Calculations on Tl2AgU2Se6 (space group C2/m) with r2SCAN+rVV10 yield a states at Fermi level with spin-orbit coupling of 0.17 per eV per atom.
Calculations on Cs2KF4 (space group I4/mmm) with DFT-r2SCAN yield a nearest neighbours (K–F) of 2.42 Å and a nearest neighbours (Cs–F) of 2.81 Å.